* NH2/NH-terminated β-Si3N4(0001) (6.0 and 6.0 nm⁻², respectively), reaction Ta-N-H* + AlMe3 → Ta-N-AlMe2* + CH4 (next cycle's ligand exchange; following N-H* + TaCl5 → N-TaCl4* + HCl and then N-TaCl4* + NH3 → N-TaCl3(NH2)* + HCl and then N-TaCl3(NH2)* + NH3 → N-TaCl2(NH2)2* + HCl and then N-TaCl2(NH2)2* + NH3 → N-TaCl(NH2)3* + HCl and then N-TaCl(NH2)3* + NH3 → N-Ta(NH2)4* + HCl; the grafted Ta is bonded to one NH of the surface), 1.50 nm² supercell: r2SCAN+rVV10 length of the new Al-N bond in the product 1.87 Å